[HSE06] CaMg6Cu6 [C2/m], Fe substituting for Cu (site 2 of 2), 1 in 12: density of states within about 0.4 eV of the Fermi level = 0.336 states/eV per atom, spin polarisation near the Fermi level = 0.12 %, net spin moment of the cell = 2.762 μB, largest spin moment on one atom = 3.126 μB
[r2SCAN] MgHg2Te3 [Cmc21], (100) surface, 13.7 Å film: electron affinity = 4.13 eV
[r2SCAN] Ga5InN5As [Cm, monoclinic], Zn atom occupying a Ga lattice site (site 2 of 5), 1/15 substitution: density of states within about 0.4 eV of the Fermi level = 0.028 states/eV per atom
[r2SCAN+SOC] VTi2WC4 [R-3m, rhombohedral], neutral vanadium-on-W antisite defect, 32-atom supercell, referenced to the pure elements: formation energy = -1.34 eV